First-principles data

orthorhombic NiSi in #59, (100) face, 7.4 Å thick film; DFT (PBE); work function 4.9 eV; vs expt.: NiSi (Pnma): work function = 4.7 eV
rhombohedral Fe4Co in #166, (10-11) face, 8.3 Å thick film; DFT (PBEsol) (remark: doubtful); work function 4.7 eV
Ag3In, slab model of the (111) surface, thickness ≈ 10 Å, Bi substituted for the outermost In; DFT (PBE) (remark: doubtful); work function 4.2 eV
orthorhombic SnGe in #51, (001) face, H-terminated 12.5 Å slab; RPBE (remark: doubtful); work function 4.6 eV
antifluorite Mg2Ge in Fm-3m, (311) surface, 9.6 Å film; PBEsol+D3(BJ); work function 4.1 eV
Pt3Zn, slab model of the (111) surface, thickness ≈ 9 Å, Ga substituted for the outermost Zn; revPBE; work function 4.9 eV
rock-salt HfN, (001) face, 11.2 Å thick film; DFT (r2SCAN); work function 2.1 eV; vs expt.: HfN (Fm-3m): work function = 3.7 eV
trigonal HfTaNb2N4 in #156, (11-20) face, 6.0 Å thick film; DFT (PBEsol); work function 3.6 eV
tetragonal WGeSi in #107, (110) face, 11.6 Å thick film; DFT (PBE); work function 4.3 eV
MgLuLi2 in Fm-3m, (110) surface, 12.5 Å film; WC; work function 2.8 eV
TiPt3, slab model of the (111) surface, thickness ≈ 9 Å, Ni substituted for the outermost Pt; vdW-DF-cx; work function 4.4 eV
PtSb, (10-10) film, about 11 Å thick, with Sn for the outermost Sb; revPBE; work function 4.0 eV